Simulation summary

crystal  space group  theory  inverse range of the screening [Å⁻¹]
CdGa2SnAs4  I-42m  a fit to the RPA's screening (on r2SCAN's bands)  1.17
PbC2O4  P-1  a fit to the RPA's screening (on r2SCAN's bands)  1.34
orthorhombic antimony(III) sulfide  -  a fit to the RPA's screening (on r2SCAN's bands)  1.23
8H-silicon carbide  P6_3mc  a fit to the RPA's screening (on r2SCAN's bands)  1.42
orthorhombic LiGe2N3  Cmc2_1  a fit to the RPA's screening (on r2SCAN's bands)  1.39
rhombohedral Al2MgSe4  R-3m  a fit to the RPA's screening (on r2SCAN's bands)  1.21
tetragonal CdBeSi2P4  I-4  a fit to the RPA's screening (on r2SCAN's bands)  1.26
rhombohedral ZnMg4Se5  R3m  a fit to the RPA's screening (on r2SCAN's bands)  1.15
1T-tin(IV) selenide  -  a fit to the RPA's screening (on r2SCAN's bands)  1.22
monoclinic BaAs2S4  Cc  a fit to the RPA's screening (on r2SCAN's bands)  1.22
monoclinic beryllium diphosphide  C2/c  a fit to the RPA's screening (on r2SCAN's bands)  1.29
X2-scandium oxyorthosilicate  -  a fit to the RPA's screening (on r2SCAN's bands)  1.42